| Formula | Space group | Case | Method | Calculated band-gap energy [eV] | lab value |
|---|---|---|---|---|---|
| WBi2O6 | C2/m | - | HSE06 | 3.00 | - |
| Hg5S3Se2 | Cm | uniaxial strain ∥ [010]: +0.8% | PBE0 | 0.64 | - |
| Pt3Ti2S4Se6 | P3m1 | under 8 GPa | r²SCAN+D3(BJ) | 0.00 | - |
| TiInNaF6 | P312 | - | HSE06 | 3.28 | - |
| Cd2SiGeP3Bi | P1 | - | HSE06 | 1.04 | - |
| C2H6Mg | P21/c | - | HSE06+D3 | 4.87 | - |
| Rb4Te3Se | Pm | - | Hartree-Fock | 7.24 | - |
| ScB2 | Cmcm | - | SCAN+rVV10 | 0.00 | ScB2 (phase not stated): band gap 0 eV (metallic, no gap) |
| Ru3CoSc4C8 | I-42m | under 6 GPa | vdW-DF3-opt1 | 0.00 | - |
| Bi2TeO6 | Cmce | under 3 GPa | HSE06 | 2.86 | - |
| GaSc2Sb | Cmcm | uniaxial strain ∥ [001]: -2.4% | r2SCAN | 0.00 | - |
| delafossite InCuO2 | R-3m | +3.38% shear, axes [0001] and [11-20] | HSE06 | 1.70 | - |